Simulation summary

With DFT-PBE, we obtain for NaBaSnBiO6 (F-43m) a formation energy of -1.58 eV atom⁻¹.
With AM05, we obtain for L10 FeNi (P4/mmm) a formation energy of -0.05 eV atom⁻¹.
With DFT-PBEsol, we obtain for B20 CoGe a formation energy of -0.30 eV atom⁻¹.
With DFT-PBE, we obtain for As2SiO5 (Cmc2_1) a formation energy of -1.65 eV atom⁻¹.
With DFT-PBE, we obtain for PbSnTl2I6 (P4/mmm) (remark: doubtful: it includes the strain energy of another functional's geometry) a formation energy of -0.62 eV atom⁻¹.
Calculations on NbZrCN (R3m) with WC (remark: doubtful: it includes the strain energy of another functional's geometry) yield a formation energy of -1.21 eV atom⁻¹.
Calculations on Sn2In3Ag3 (Pmm2) with DFT (r2SCAN) yield a formation energy of 0.11 eV atom⁻¹.
Calculations on GaInNAs (Pmm2) with DFT (LDA) (remark: doubtful: it includes the strain energy of another functional's geometry) yield a formation energy of -0.08 eV atom⁻¹.
With rev-vdW-DF2, we obtain for W2Ta2Se5Te3 (P3m1) a formation energy of -0.47 eV atom⁻¹.
With DFT-PBE, we obtain for BaCoSnTe4 (I-4) a formation energy of -0.43 eV atom⁻¹.
With RPBE, we obtain for ZrPtP2Cl2 (P2/m) (remark: doubtful: it includes the strain energy of another functional's geometry) a formation energy of -0.40 eV atom⁻¹.
With DFT-PBE, we obtain for Al2RhRu (P2/m) a formation energy of -0.90 eV atom⁻¹.
With DFT (r2SCAN), we obtain for NaMgP (P63mc) a formation energy of -0.60 eV atom⁻¹.
Calculations on zinc blende Si0.5Ge0.5 with DFT (r2SCAN) (remark: doubtful: it includes the strain energy of another functional's geometry) yield a formation energy of 0.02 eV atom⁻¹.
Calculations on PbSi3C3Sn (P3m1) with optB88-vdW (remark: doubtful: it includes the strain energy of another functional's geometry) yield a formation energy of 0.20 eV atom⁻¹.
Calculations on CsRb3H2Br2 (I4/mmm) with DFT (LDA) yield a formation energy of -1.09 eV atom⁻¹.
With DFT-PBE, we obtain for AlAgNCl (R3m) (remark: doubtful: it includes the strain energy of another functional's geometry) a formation energy of 0.18 eV atom⁻¹.
With SevenNet-0 (machine-learned potential), we obtain for ordered MgSe0.5S0.5 (P6_3mc) a formation energy of -1.32 eV atom⁻¹.
With DFT-PBE, we obtain for NbHf2TiSi4 (Pmmm) a formation energy of -0.44 eV atom⁻¹.
In experiments on WO2 (monoclinic, P21/c), the formation enthalpy is -589.5 kJ/mol, or -2.037 eV/atom (298 K). Calculations on rutile WO2 (P4_2/mnm) with LAK (remark: doubtful: it includes the strain energy of another functional's geometry) yield a formation energy of -2.02 eV atom⁻¹.
Calculations on GaIn2Sb3 (C222) with PBE+D3 yield a formation energy of -0.13 eV atom⁻¹.
With DFT-PBEsol, we obtain for Zr4H5 (P-42m) (remark: doubtful: it includes the strain energy of another functional's geometry) a formation energy of -0.55 eV atom⁻¹.
With PET-OMat-S (machine-learned potential), we obtain for CoCs2AsI (Ima2) a formation energy of -0.44 eV atom⁻¹.
Calculations on ZnPtTi4 (C2/m) with PBE+rVV10L (remark: doubtful: it includes the strain energy of another functional's geometry) yield a formation energy of -0.40 eV atom⁻¹.
Calculations on NbYZn2O6 (Cc) with DFT (r2SCAN) yield a formation energy of -2.60 eV atom⁻¹.
Experimentally, GaN (P63mc) has a formation enthalpy of -37.7 kcal/mol (N2 equilibrium pressure). Calculations on wurtzite GaN (P6_3mc) with DFT (LDA) (remark: doubtful: it includes the strain energy of another functional's geometry) yield a formation energy of -0.79 eV atom⁻¹.
Calculations on SnGeSb4Se8 (Cm) with revTPSS (remark: doubtful: it includes the strain energy of another functional's geometry) yield a formation energy of -0.24 eV atom⁻¹.
With DFT-PBE, we obtain for CuPt-ordered Ga2PAs (R3m) a formation energy of -0.37 eV atom⁻¹.
Calculations on Ta2NbGe2Si4 (C2) with DFT-PBE yield a formation energy of -0.41 eV atom⁻¹.
Calculations on AlScLa2O6 (P-6m2) with AM05 yield a formation energy of -3.39 eV atom⁻¹.
With DFT-PBE, we obtain for SnVS4 (Cmmm) (remark: doubtful: it includes the strain energy of another functional's geometry) a formation energy of -0.42 eV atom⁻¹.
With DFT (LDA), we obtain for GaInCu2O4 (P-3m1) (remark: doubtful: it includes the strain energy of another functional's geometry) a formation energy of -1.42 eV atom⁻¹.